With r2SCAN+rVV10, we obtain for the (-1 1 1) triclinic C26H28CdN4O8 surface (space group P-1) (H-terminated, with H (out of C3H), C, HO (out of H2O2N), H (out of CH3), CH2 (out of CH3), H, HO, HON (out of H2O2N), CH, H, CH2, 3 C (out of C3H), N, C3H and 3 C beneath, from the bulk band edges) an ionization energy of 5.3 eV.

With DFT (r2SCAN), we obtain for the (10-11) rhombohedral RuMgLa2O6 surface (space group R-3) (terminated by half a plane of Ru, with O beneath) a γ_surf of 1.8 J m⁻².

With hybrid DFT (HSE06), we obtain for a random solid solution of BxV1−xN (x = 0.967) (space group P63/mmc) (remark: The cell didn't keep the structure that is given, since its atoms moved up to 1.1 Å from their sites, so its values are those of a distorted form) a computed E_gap of 3.3 eV.

Calculations on Te_As in tetragonal Ga3CuAs2Te2 (space group P-4m2) (in the growth that favours it most) with r2SCAN+rVV10 with HSE06 band edges yield a defect formation energy E^f for a mid-gap Fermi level of 0.67 eV.

With DD-RSH-CAM, we obtain for V_N in orthorhombic Sr2BN2F (space group Pnma) (site 4c at 0.32 0.25 0.73) (remark: further charges may be stable) a transition level ε(0/+1) measured from the VBM of 4.07 eV, a donor ionization energy (0/+1) of 0.94 eV, an acceptor ionization energy (-1/0) of 4.43 eV and a transition level ε(-1/0) measured down from the CBM of 0.57 eV.

Calculations on the (0 0 1) tetragonal AlGaCu2Se4 surface (space group I-4) (terminated by half a plane of CuGa, with 2 Se beneath, from the bulk band edges) with hybrid DFT (HSE06) yield an EA of 3.9 eV.

With r2SCAN+rVV10 with HSE06 band edges, we obtain for Se_i in rhombohedral Cd4SeS3 (space group R3m) (in the growth that favours it most) (remark: further charges may be stable) a defect formation energy E^f for a mid-gap Fermi level of 1.71 eV.

Calculations on a neutral O vacancy in scheelite-type ScVO4 (space group I41/a) (O-rich) with DFT (r2SCAN) yield a formation enthalpy of 4.3 eV.

Calculations on the (0 1 0) monoclinic Zn2HgSe3 surface (space group Cc) (HgZnSe-terminated, with Se beneath, from the bulk band edges) with hybrid DFT (HSE06) yield an ionization energy of 6.2 eV.

With DFT (r2SCAN), we obtain for the (1 1 1) cubic GaCuRh2 surface (space group Fm-3m) (terminated by half a plane of Rh, with Cu beneath and, on the other side, terminated by half a plane of Rh, with Ga beneath) a γ_avg of 2.32 J m⁻² and a directionally averaged mean tensile surface stress f of 1.9 N/m.

With r2SCAN with HSE06 band edges, we obtain for Cr_Ga in β-gallium sesquioxide (site 4i at 0.34 0 0.19, in the growth that favours it most) a defect formation energy E^f for a mid-gap Fermi level of -0.03 eV.

Calculations on Mo and W on each other's sites in W3MoS8 (space group P-6m2) (charge: 0) with r2SCAN+rVV10 yield a ΔE for site exchange of a nearby atom pair of -0.04 eV.